The band of the bend of OH bonded to two Hf (the 4th highest in wavenumber of 4 such; one mode per cell) at the reacting site after the step O-H* + Hf(OMe)4 → O-Hf(OMe)3* + MeOH on hydroxyl-terminated monoclinic HfO2(-111) with 2.3 terminal and 2.3 bridged OH per nm² (supercell cross-section 1.3 nm²) was studied in r²SCAN+rVV10 (remark: such values missed their lab check in r2SCAN+rVV10; the product may have lower forms), where its harm. freq. equals 772 1/cm.

The band of the N-H stretch of NH bonded to three Al (one mode per cell) at the reacting site after the step N2H4(g) → N2H3* + H* (at two bonded surface atoms (bare Al and bare N)) on clean AlN(10-10) (supercell cross-section 1.2 nm²) was studied in rev-vdW-DF2 (remark: the product may have lower forms), where its harm. freq. equals 3315 1/cm.